1. Ga<sub>7</sub>Te<sub>10</sub> [R32], Pt<sub>Te</sub> (site 3 of 5), 1/20 substitution: HSE06 energy of substitution 0.73 eV
2. Ag<sub>2</sub>Si<sub>2</sub>Y [I4/mmm], Ti<sub>Y</sub>, 1/5 substitution: r²SCAN (remark: doubtful) total magnetic moment per cell 1.189 μ_B